Task: estimate the AM05 result for the point defect Cs_{K} (9-fold site) in tetragonal K3Ni2F7 [I4/mmm] (1 of 6 replaced) (remark: not the ground state).
Answer: substitution energy E_sub 0.2 eV

Task: estimate the MACE-MPA-0 (machine-learned potential) result for the point defect Ta_{Zr} in rhombohedral Zr3Mo3N4 [R32] (1 of 12 replaced).
Answer: substitution energy E_sub 0.8 eV

Q: What does r²SCAN give for the point defect In_{Ge} (site 2 of 2) in monoclinic HfGe3O8 [C2/m] (1 of 9 replaced)?
A: The substitution energy E_sub is 2.2 eV.

Q: What does optB88-vdW give for Sn substituting for P in AlPO4 [Cmcm] (1 in 8) (remark: doubtful: it includes the strain energy of another functional's geometry)?
A: The substitution energy E_sub is 6.2 eV.

Q: What does HSE give for the point defect Hf_{Zr} (4-fold site) in tetragonal Zr3Ge2 [P4/mbm] (1 of 18 replaced)?
A: The substitution energy E_sub is 0.2 eV.

Task: estimate the r²SCAN result for the point defect Al_{Zn} (site 1 of 2) in tetragonal CrZn6 [I4/mmm] (1 of 24 replaced).
Answer: substitution energy E_sub -0.2 eV

Q: What does r2SCAN+D3(BJ) give for the point defect Si_{S} (site 1 of 8) in monoclinic AsS2 [P21] (1 of 16 replaced)?
A: The substitution energy E_sub is 2.3 eV.

Q: What does PBEsol+D3 give for the point defect Pb_{Na} (site 1 of 2) in rhombohedral KNa2SbCl6 [R3] (1 of 8 replaced) (remark: doubtful: it includes the strain energy of another functional's geometry)?
A: The substitution energy E_sub is 3.3 eV.

Task: estimate the r²SCAN result for the point defect Cl_{O} in hexagonal lanthanum yttriate [P-6m2] (1 of 18 replaced).
Answer: substitution energy E_sub 3.1 eV

Task: estimate the LDA result for the point defect Hg_{Sb} in orthorhombic CuSbSnS4 [Imma] (1 of 4 replaced) (remark: doubtful: it includes the strain energy of another functional's geometry).
Answer: substitution energy E_sub 0.2 eV

Task: estimate the r²SCAN result for the point defect Rh_{Pt} in L12 TiPt3 (1 of 24 replaced).
Answer: substitution energy E_sub -0.2 eV

Q: What does vdW-DF give for the point defect Si_{Sn} in cubic CaSnF6 [Fm-3m] (1 of 4 replaced) (remark: doubtful: it includes the strain energy of another functional's geometry)?
A: The substitution energy E_sub is -4.3 eV.